Computed values

Formula	Symmetry	Functional	Remark	Result
cubic HfPdCuGa	F-43m	GGA-PBEsol	-	room-temperature resistivity 51 μΩ·cm
trigonal Pb₂CoZnO₂Se₂	P3m1	LDA	not the ground state	magnetization M 0.4 μB per atom